crystal	space group	case	method	remark	result
ZrPt2SSe5	P3m1	+2.25% uniaxial strain along [0001]	HISS+SOC	-	calculated smallest direct gap 1.342 eV
GaAl<sub>2</sub>N<sub>3</sub>	P4/nmm	+1.2% biaxial strain in the (110) plane	DFT-r2SCAN	-	energy relative to the unstrained cell 3.276 meV/atom; mean in-plane stress, positive in tension 5.029 GPa
Au<sub>3</sub>VSe<sub>4</sub>	P-43m	-	DFT-r2SCAN	without LO-TO splitting	highest zone-center phonon frequency 283 cm-1
KAgSbCl6	C2	-	DFT-r2SCAN	-	density 2.906 g/cm³; mean distance to the nearest neighbour 2.627 Å; lattice constant a 6.904 Å; lattice constant b 11.96 Å; lattice constant c 6.665 Å; β of the conventional cell 90.02 °
Ga<sub>8</sub>TeSe<sub>7</sub>	P3m1	+1.5% uniaxial strain along [11-20], other dimensions held	rVV10	without LO-TO splitting	highest zone-center phonon frequency 280 cm-1
TaCrMn	Imma	-	DFT-PBEsol	-	volume 13.1 Å³/atom
Cd<sub>3</sub>Be<sub>3</sub>S<sub>2</sub>Se<sub>4</sub>	P3m1	-	DFT-HSE06	-	formation energy -0.74 eV/atom
Zn<sub>3</sub>HgSn<sub>8</sub>	Pm-3m	-	r2SCAN+SOC	-	formation energy 0.17 eV/atom
AuGaO<sub>2</sub>	R-3m	-	MACE-MPA-0 (machine-learned potential)	without LO-TO splitting	highest zone-center phonon frequency 549 cm-1
SrPtZn	P-6m2	-	PET-OMAD-S (machine-learned potential)	-	formation energy -0.64 eV/atom
MgCdSSe	P3m1	-1.5% biaxial strain in the (0001) plane, other dimensions held	DD-PBE0	-	calculated band gap 2.61 eV
Pb<sub>2</sub>HfO<sub>4</sub>	P4<sub>2</sub>/mbc	-	MACE-MPA-0 (machine-learned potential)	-	volume 18.6 Å³/atom
strontium dioxide	Cmcm	-	DFT-r2SCAN	-	energy relative to the C2/c structure 55.56 meV/atom
TlBr<sub>2</sub>I	C2/m	-	rVV10	-	bulk modulus 15 GPa
CsTlCuAgBr<sub>3</sub>Cl	P1	-	DFT-HSE06	-	formation energy -1.03 eV/atom
barium diazenide	C2/c	-	DFT-HSE06	-	lowest optical phonon at the zone centre (negative if imaginary) 86.04 cm⁻¹